Calculated properties

Crystal & Case & Functional & Remark & Activation energy from the adsorbed state [eV] & Transition-state energy relative to the separated reactants [eV] \\
\hline
OH/H-terminated Si(100)-(2×1) (one of each per dimer, all OH on the same side of the dimer row) & reaction O-H* + HfCl4 → O-HfCl3* + HCl, 1.18 nm² supercell & rev-vdW-DF2//r2SCAN+rVV10 & r2SCAN+rVV10 missed its lab check on barriers & 0.60 & -0.44 \\
methylated amorphous SiO$_{2}$ with 2.8 Si-CH$_{3}$/nm² and 1.4 OH/nm² (model of SiOCH) & reaction OH* + Hthd → thd* + H2O (Hthd = 2,2,6,6-tetramethyl-3,5-heptanedione (enol)), 1.45 nm² supercell & r2SCAN+rVV10 & this method missed its lab check on barriers; a higher saddle may lie on the way; one patch of a glass that a learned potential made; the slab may have a lower form & 1.85 & 0.77 \\